Calculated properties

crystal  system  functional  remark  Ru 3d5/2 XPS peak position on a Fermi-referenced binding-energy scale calibrated with one measured line [eV]  ΔBE(Ru 3d5/2) vs. the substrate peak [eV]
Ru(0001) (clean surface)  surface Ru atom (bonded to H and 9 Ru, and to C of the adsorbate; 0.1 Å above the adsorbate-free surface's top heavy atom) beside intact adsorbed HfCp2Cl2, adsorbate coverage of 0.99 per nm²  RPBE ΔSCF on r2SCAN+rVV10 geometries  its lab check passed, but had no case like this; at best metastable, as a reacted form is lower  279.75  -0.24